Computed values

- ScGe2SbTe5 (#156), +1% uniaxial strain along [1-100], other dimensions held: rev-vdW-DF2 E_strain 0.684 meV atom⁻¹, longitudinal stress in uniaxial tension (+) or compression (−) 0.797 GPa
- C15 TiCo2 (Fd-3m): PBEsol crystal density 7.824 g/cm^3, mean distance to the closest neighbouring atom 2.450 Å, unit-cell edge length a 6.553 Å, average distance from the Ti site to its 16 nearest neighbors 2.747 Å [experiment: a = 6.73 Å (C15)]
- ZrSiGeC (R3m): PET-OMAD-S (machine-learned potential) volume 18.3 A^3/atom
- AlNiY2O6 (#148), +2% biaxial strain in the (0001) plane, other dimensions held: SevenNet-0 (machine-learned potential) E_strain 9.124 meV atom⁻¹, average in-plane stress (tensile positive) 6.693 GPa